Computed values

formula, space group, case, functional, remark, result
Ba3TaSn2O9, P4/mmm, "fluorine incorporated on the oxygen sublattice (site 4 of 4), 1 of 18 replaced", DFT (PBEsol), -, density of states N(E) averaged over approximately EF ± 0.4 eV 0.123 states/eV per atom
Ti2ZrMoTe8, P2/m, "2D slab, number of layers: 2", r2SCAN meta-GGA, not the ground state, net magnetization 0.2 μ_B/atom
BaZrAs2O8, P-3, "titanium incorporated on the arsenic sublattice, 1 of 6 replaced", PET-OMat-S (machine-learned potential), -, substitution energy E_sub -3.7 eV
TaW3S2Se6, Pm, "I substituting for Se (site 5 of 6), 1 in 12", r²SCAN+D3(BJ), -, "a 5.745 Å; cell parameter along the b axis 3.315 Å; lattice constant c 12.74 Å; ⟨dNN⟩ (dopant site, 3-fold coordination) 2.758 Å; relative change in volume per atom 0.294 %"
(110)-oriented Hg2SeTe surface, Pmn21, 4.0 Å thin film, DFT (PBEsol), -, electron affinity 3.8 eV
Ta2IrB2, P4/mbm, "neutral iridium antisite on the tantalum site, 30-atom supercell, elemental reference states", PET-OMAD-S (machine-learned potential), -, E_f 1.8 eV
CsRb2YI6, R3, "tellurium incorporated on the iodine sublattice (site 1 of 2), 1 of 18 replaced", MS-B86bl, -, total magnetization of the cell 1 μ_B; max. atomic spin moment ms 0.424 μ_B
Ag2Al5, I4/mmm, "neutral N interstitial, 35-atom cell, Ag-rich", r2SCAN meta-GGA, -, E_f -1.1 eV
GeSi2, Pmna, "cobalt incorporated on the silicon sublattice (next to 4 Si), 1 of 16 replaced", r2SCAN meta-GGA, -, substitution energy E_sub 1.8 eV
(001)-oriented Sc3Au2Ga4 surface, C2/m, 14.6 Å thin film, HSE12s, doubtful: it includes the strain energy of another functional's geometry, surface energy γ 1.1 J/m^2
K2Li2SSe, P4mm, "neutral S-on-Se antisite, 24-atom cell", AM05, -, calculated widest band gap in the vicinity of the Fermi level 2.908 eV; calculated energy of the lowest unoccupied state relative to the highest occupied state 2.908 eV
SnGe3Si2N8, R-3m, "boron incorporated on the silicon sublattice, 1 of 4 replaced", MACE-MPA-0 (machine-learned potential), -, substitution energy E_sub 1.9 eV
(100)-oriented NbCuAl surface, I4mm, 4.3 Å thin film, HISS, -, density of states N(E) averaged over approximately EF ± 0.2 eV 0.364 states/eV per atom
(11-20)-oriented NbV2C2 surface, R-3m, 9.0 Å thin film, HSE03, -, calculated bandgap 0.0 eV
(110)-oriented Y2NiF8 surface, C2/m, 11.0 Å thin film, HSEsol, -, ionization potential 7.8 eV
MgZn2HgSeTe3, Pm, -, GAM, -, average volume per atom 32 Å³/atom
Ba2MgF6, P-3m1, "oxygen incorporated on the fluorine sublattice, 1 of 18 replaced", DFT (PBEsol), -, total magnetization of the cell 1 μ_B; max. atomic spin moment ms 0.813 μ_B
Ba2LaTi3O9, P2/m, "Mo substituting for Ti (site 2 of 2), 1 in 6", r2SCAN meta-GGA, -, "a 5.638 Å; cell parameter along the b axis 3.982 Å; lattice constant c 8.924 Å; ⟨dNN⟩ (dopant site, 6-fold coordination) 2.056 Å; relative change in volume per atom 1.063 %"
TeI4, P-1, "neutral iodine vacancy defect (site 4 of 4), I-rich case, periodic cell with 30 atoms", PET-OMat-S (machine-learned potential), doubtful: it includes the strain energy of another functional's geometry, E_f 1.0 eV
Cu2ZnSiSTe3, Cm, "cadmium incorporated on the zinc sublattice, 1 of 4 replaced", r2SCAN meta-GGA, -, "a 8.217 Å; cell parameter along the b axis 8.298 Å; lattice constant c 7.015 Å; ⟨dNN⟩ (dopant site, 4-fold coordination) 2.748 Å; relative change in volume per atom 1.428 %"
(10-10)-oriented MnAl5 surface, P6322, 12.4 Å thin film, r2SCAN meta-GGA, doubtful, density of states N(E) averaged over approximately EF ± 0.2 eV 0.511 states/eV per atom
TiWCo3Al3, P-4m2, "neutral tungsten antisite on the cobalt site (next to 4 Al, 4 Co and 4 W), 32-atom supercell, elemental reference states", MACE-MPA-0 (machine-learned potential), -, E_f 0.5 eV
Ca2Ga3Al, Cm, "(010) surface, 4.5 Å film", r²SCAN+D3(BJ), -, vacuum work function 3.7 eV
MgAl2GeO6, C2/c, -, DFT-LDA, -, directional harmonic mean hole mass ⟨1/mh*⟩⁻¹ 1.501 m_0